DFT results

TiN(111) with a full O layer on the sites of the next N layer and one third of the O terminated by H, versus amorphous SiO2 (4.1 OH/nm²), initial uptake of bis(ethylbenzene)molybdenum with no inhibitor, precursor at 10 Pa by transition-state theory on rev-vdW-DF2//r2SCAN+rVV10 (no better than guessing on published processes) (remark: this method missed its lab check on sticking probabilities; first steps on ideal surfaces, not a film's selectivity; one patch of a glass that a learned potential made; the limits are for a further step that takes 1 s or no time; the slab has a lower form; this approach missed its lab check on selectivity; uptake on SiO2 is rough) → lower limit of the base-10 logarithm of the rate of uptake on oxidised TiN relative to that on SiO2 at 150 °C -8.6, lower limit of the base-10 logarithm of the rate of uptake on oxidised TiN relative to that on SiO2 at 250 °C -6.8, lower limit of the base-10 logarithm of the rate of uptake on oxidised TiN relative to that on SiO2 at 350 °C -5.6, upper end of the estimated range of log10 of the oxidized TiN to SiO2 uptake rate ratio at 150 °C -6.2, upper end of the estimated range of log10 of the oxidized TiN to SiO2 uptake rate ratio at 250 °C -2.3, upper end of the estimated range of log10 of the oxidized TiN to SiO2 uptake rate ratio at 350 °C 0.4
bare TiN(100) surface, MoCl5 adsorbed on a full inhibitor layer of ethanethiol (bound by EtSH → C2H5S* + ½ H2; 5.0 per nm²), 1.78 nm² cell by r2SCAN+rVV10 (remark: its electronic state is in doubt; the adsorbed precursor is ionized, so this holds only at about one per cell) → minimum Cl(molecule)–H(inhibitor) distance 2.72 angstrom, precursor Mo height above the top non-hydrogen atom of the undisturbed layer 2.6 angstrom, net Bader charge of the adsorbed molecule -0.57 e
amorphous WO3 with 4.1 OH per nm² (a model of tungsten's native oxide), reaction [C4H9O3P]H* + HfCl4 → [C4H9O3P]HfCl3* + HCl at a full inhibitor layer of butylphosphonic acid (bound by BuPO3H2 + OH* → PC4H10O3* + H2O; 1.4 per nm²), 1.46 nm² cell, gas at 10 Pa by transition-state theory on optB88-vdW//r2SCAN+rVV10 (remark: not checked against measurements; an unconfirmed saddle; one patch of a glass that a learned potential made; with estimated vibrations) → log₁₀ of the net reaction rate per surface site (s⁻¹) at 150 °C, side reactions ignored 4.2, log₁₀ of the net reaction rate per surface site (s⁻¹) at 250 °C, side reactions ignored 4.1, log₁₀ of the net reaction rate per surface site (s⁻¹) at 350 °C, side reactions ignored 4.1
wurtzite CoO(0001) with 5.7 bridging OH per nm² (a model of cobalt's native oxide), carrying the product of Ru(dmbd)(CO)3 → Ru(dmbd)(CO)2* + CO, reaction Ru(dmbd)(CO)2* + H2 → Ru(dmbd)(CO)(H2)* + CO, 1.40 nm² cell by rev-vdW-DF2//r2SCAN+rVV10 (remark: not checked against measurements; a higher saddle may lie on the way; a lower path may exist; other bonds change too; the ligand could probably leave far faster unaided; this method nearly closes the oxide's gap) → transition-state energy relative to the adsorbed state 1.15 eV, energy of the transition state with respect to the separated reactants 1.08 eV
clean W(110), Mo(CO)6 adsorbed on a full inhibitor layer of benzenethiol (bound by PhSH → C6H5S* + ½ H2; 2.0 per nm²), 1.48 nm² cell by r2SCAN+rVV10 → minimum O(molecule)–H(inhibitor) distance 2.49 angstrom, precursor Mo height above the top non-hydrogen atom of the undisturbed layer 4.1 angstrom, net Bader charge of the adsorbed molecule -0.04 e
Si(100)-(2×1), with one H on each dimer atom, carrying the product of Si-H* + Ru(tmm)(CO)3 → Si-Ru(CO)3(tmm·H)*, reaction Ru(CO)3(tmm·H)* + H2 → RuH(CO)3* + tmm·H2, 1.18 nm² cell, gas at 10 Pa by transition-state theory on optB88-vdW//r2SCAN+rVV10 (remark: not checked against measurements; the precursor's own reaction is doubtful) → log₁₀ of the net reaction rate per surface site (s⁻¹) at 150 °C, side reactions ignored -11.0, log₁₀ of the net reaction rate per surface site (s⁻¹) at 250 °C, side reactions ignored -8.2, log₁₀ of the net reaction rate per surface site (s⁻¹) at 350 °C, side reactions ignored -6.3, log₁₀ of the net reaction rate per surface site (s⁻¹) at 450 °C, side reactions ignored -5.0
clean Ru(0001), reaction Ru(EtCp)2 → C14H17Ru* + H* (by C-H scission; Ru(EtCp)2 = bis(ethylcyclopentadienyl)ruthenium) at a full inhibitor layer of imidazole (bound by imidazole → C3H3N2* + ½ H2; 4.4 per nm²), less one molecule per cell,, 1.57 nm² cell, gas at 10 Pa by transition-state theory on optB88-vdW//r2SCAN+rVV10 (remark: not checked against measurements; with estimated vibrations) → Arrhenius activation energy of the reaction from the adsorbed state at 250 °C 0.42 eV, log k (base 10, k in s⁻¹) for the surface reaction from the adsorbed state at 250 °C 8.8, log10 of the reaction probability per surface collision at 250 °C -1.0
hydroxylated monoclinic HfO2(-111), with 2.3 terminal OH and 2.3 bridging OH per nm², reaction O-H* + Ru(tmm)(CO)3 → O-Ru(CO)3(tmm·H)* (Ru(tmm)(CO)3 = tricarbonyl(trimethylenemethane)ruthenium), 1.31 nm² cell by HSE06-D3(BJ)//r2SCAN+rVV10 (remark: not checked against measurements; includes a surface proton's move; the reference surface relaxed to a lower form; the surface rearranged as it relaxed) → E(adsorbed products) − E(separated reactants) -0.61 eV
clean Cu(111), reaction Ru(EtCp)2 → Ru(EtCp)* + EtCp* (Ru(EtCp)2 = bis(ethylcyclopentadienyl)ruthenium) at a full inhibitor layer of butyltrihydroxysilane (bound by Si(nBu)(OH)3 → SiC4H11O3* + ½ H2; 5.4 per nm²), less one molecule per cell,, 1.48 nm² cell, gas at 10 Pa by transition-state theory on rev-vdW-DF2//r2SCAN+rVV10 (remark: not checked against measurements; a surface atom is drawn up, over an unknown barrier; from a constrained structure, not a true saddle; the inhibitors move aside, over an unknown barrier; the reference layer relaxed to a lower form; with estimated vibrations) → log k (base 10, k in s⁻¹) for the surface reaction from the adsorbed state at 250 °C -23.8
hydroxylated rutile SnO2(110), with 4.7 terminal OH and 4.7 bridging OH per nm², reaction O-H* + MoCl5 → O-MoCl4* + HCl, 1.29 nm² cell, gas at 10 Pa by transition-state theory on rev-vdW-DF2//r2SCAN+rVV10 (remark: this method missed its lab check on sticking probabilities; includes a surface proton's move; other bonds change too; sensitive to the slab's thickness; the saddle may be that of another motion) → Arrhenius activation energy of the reaction from the adsorbed state at 250 °C 0.70 eV, log k (base 10, k in s⁻¹) for the surface reaction from the adsorbed state at 250 °C 6.5
bare Co(0001), trimethoxy(propyl)silane adsorbed, 1.47 nm² cell by r2SCAN+rVV10 → dipole moment change per cell upon adsorption (positive end outward = positive) 0.94 e Å, adsorbate-induced work function shift -1.15 eV, zero-point vibrational energy correction to E_ads 0.02 eV, molar entropy of adsorption (harmonic) at 250 °C and 1 bar -227 J/(mol K)
clean Mo(110), reaction MoF6 → MoF4* + F* + F* at a full inhibitor layer of bis(dimethylamino)dimethylsilane (bound by SiMe2(NMe2)2 → SiC6H17N2* + ½ H2; 2.0 per nm²), less one molecule per cell,, 1.54 nm² cell, gas at 10 Pa by transition-state theory on optB88-vdW//r2SCAN+rVV10 (remark: not checked against measurements; an upper limit; with estimated vibrations) → log₁₀ of the net reaction rate per surface site (s⁻¹) at 250 °C, side reactions ignored 4.2, log₁₀ of the net reaction rate per surface site (s⁻¹) at 400 °C, side reactions ignored 4.1, log₁₀ of the net reaction rate per surface site (s⁻¹) at 550 °C, side reactions ignored 4.1
OH-terminated amorphous SiO2 (4.1 OH nm⁻²), reaction C4H7O2* + H2 → nPrCOOH + H* at a full inhibitor layer of butanoic acid (bound by nPrCOOH + OH* → C4H7O2* + H2O; 3.4 per nm²), 1.45 nm² cell, gas at 10 Pa by transition-state theory on ωB97M-V//r2SCAN+rVV10 (remark: r2SCAN+rVV10 missed its lab check on layers' densities and losses; one patch of a glass that a learned potential made; the slab has a lower form) → E_A (Arrhenius) for volatile product desorption at 250 °C 0.84 eV, base-10 logarithm of the product desorption rate constant in s⁻¹ at 250 °C 9.5
bare TiC(100) surface, reaction Hf(NMe2)4 → C8H23HfN4* + H* (by C-H scission; Hf(NMe2)4 = tetrakis(dimethylamido)hafnium) at a full inhibitor layer of butanethiol (bound by BuSH → C4H9S* + H*; 2.5 per nm²), 1.21 nm² cell, gas at 10 Pa by transition-state theory on r2SCAN+rVV10 (remark: not checked against measurements; an unconfirmed saddle; the product can fall back, so it assumes a further step that takes 1 s; with estimated vibrations) → log₁₀ of the net reaction rate per surface site (s⁻¹) at 150 °C, side reactions ignored -19.5, log₁₀ of the net reaction rate per surface site (s⁻¹) at 250 °C, side reactions ignored -19.3, log₁₀ of the net reaction rate per surface site (s⁻¹) at 350 °C, side reactions ignored -19.2
bare C54-TiSi2(001), reaction C5H4N* + H2O → pyridine + OH* at a full inhibitor layer of pyridine (bound by pyridine → C5H4N* + H*; 3.8 per nm²), 1.57 nm² cell by r2SCAN+rVV10 (remark: this method missed its lab check on layers' densities and losses; other bonds change too; the slab has a lower form) → E(adsorbed products) − E(separated reactants) -1.58 eV, reaction energy from the separated reactants to the separated products -0.09 eV, energy of desorption of the volatile product 1.49 eV
bare Ir(111), reaction MoCl5 → MoCl4* + Cl* at a full inhibitor layer of aniline (bound by aniline → aniline*; 1.3 per nm²), 1.59 nm² cell by rev-vdW-DF2//r2SCAN+rVV10 (remark: not checked against measurements) → energy of the transition state with respect to the separated reactants -3.40 eV, transition-state energy relative to the adsorbed state 0.32 eV, ΔE_TS, inhibited minus uninhibited surface, each at its best site -0.10 eV, E(adsorbed products) − E(separated reactants) -4.48 eV